Computed values

- CF₂C(O)CC(CF₃)O adsorbed on θ-CuAl₂(001) with Al termination: rev-vdW-DF2 q_Bader(ads) -3.84 e, ΔΦ_ads at an area of 1.83 nm² per adsorbate 0.80 eV, harmonic ν_max of the adsorbate 1462 1/cm
- CH adsorbed on Rh(111) precovered with 15.9 Zn per nm², 1.01 nm² cell: rev-vdW-DF2 q_Bader(ads) -0.80 e, ΔΦ (after minus before adsorption) 0.02 eV, harmonic ν_max of the adsorbate 3042 1/cm
- CHCHCCHCHCHC on the (111) surface of platinum: rev-vdW-DF2 q_Bader(ads) -0.28 e, ΔΦ_ads at an area of 1.29 nm² per adsorbate -1.12 eV, harmonic ν_max of the adsorbate 3079 1/cm
- SiMe4 adsorbed on bare Co(0001), intact molecule, surface coverage 1.19 nm^-2: r²SCAN+rVV10 total Bader charge summed over the adsorbate atoms, net of nuclear charge -0.04 e, change in surface work function due to the adsorbate -0.51 eV, size of the Hirshfeld-partitioned spin moment on the adsorbed species 0.03 Bohr magnetons